Simulation summary

## CaBi2O4 [No. 12]
MACE-MPA-0+D3(BJ) (machine-learned potential) results
volume: 17.2 Å³/atom

## Na2CaSnSTe3 [No. 8], under biaxial strain of +1% in the (100) plane
DFT (PBEsol) results
strain-induced change in total energy: 0.476 meV per atom
average in-plane normal stress (+ tensile, − compressive): 0.209 GPa

## cubic CaZrF6, under biaxial strain of +2.4% in the (001) plane
HSE06+BSE results
binding energy of the first direct exciton: 3.710 eV
optical gap (lowest bright exciton): 6.305 eV
BSE refractive index at 589 nm: 1.458

## YAg2Si2 [No. 139]
PET-OMat-S (machine-learned potential) results
lowest optical phonon frequency at Γ (imaginary shown as negative): 86.26 cm^-1

## Si5C3Ge2 [No. 119]
hybrid DFT (HSE06) results
computed band gap E_g: 0.00 eV

## YCoIrGe2 [No. 119]
PET-OMat-S (machine-learned potential) results
remark: without LO-TO splitting
ω_max(Γ): 279 cm^-1

## TiWVC3 [P3m1], -1% biaxial strain in the (10-10) plane
rev-vdW-DF2 results
near-Fermi-level density of states (DOS, window half-width ≈ 0.2 eV): 0.467 states/eV per atom

## YPd2Al [No. 194], under +3.38% shear between [11-20] and [1-100]
PET-OMAD-S (machine-learned potential) results
strain-induced change in total energy: 2.493 meV per atom
shear stress component: 1.297 GPa

## monoclinic Ga2O3, under biaxial strain of +3% in the (010) plane
rVV10 results
strain-induced change in total energy: 17.99 meV per atom
average in-plane normal stress (+ tensile, − compressive): 8.943 GPa

## K2Ba2BiSb [No. 115]
PET-MAD-S 1.6 (machine-learned potential) results
lowest optical phonon frequency at Γ (imaginary shown as negative): 30.24 cm^-1

## LaHfN2I [No. 11], at 2 GPa
DFT (r2SCAN) results
lowest optical phonon frequency at Γ (imaginary shown as negative): 53.23 cm^-1

## InAl2P2Bi [No. 8]
DFT-LDA results
Debye temperature from elastic wave velocities: 299.7 K